Q: What does DFT-HSE06 give for a calcium atom occupying an antimony lattice site in orthorhombic Sb₂S₃ (on the 4c site with 6 S neighbours at a mean 2.84 Å)?
A: The minimum Ca–S interatomic distance in charge state +1 is 2.79 Å, the displacement of Ca from the lattice site in charge state +1 is 0.71 Å, the minimum Ca–S interatomic distance in charge state -1 is 2.82 Å and the displacement of Ca from the lattice site in charge state -1 is 0.40 Å.